First-principles data

r2SCAN gives GdTmCu2O4 (#164) an electron DOS effective mass of 1.9 m0, an effective density of states in the conduction band at 300 K of 6.5e+19 cm^-3, an energy separation to the next conduction band of the same spin of 0.05 eV, a hole effective mass mh* of 3.7 m0, a hole density-of-states effective mass of 14 m0 and a NV (300 K) of 1.3e+21 cm^-3.

r2SCAN gives Pt3CuZn4 (#139) a size of the Zn NMR quadrupolar coupling CQ of 7.79 MHz and a maximum zinc nuclear quadrupole resonance (NQR) frequency of 2.17 MHz.

r2SCAN gives La3Pd3Pt (#44) a g(EF) of 0.62 per eV per atom.

HSE06 gives CsK2PuCl5 (#71) a theoretical energy band gap of 0.82 eV.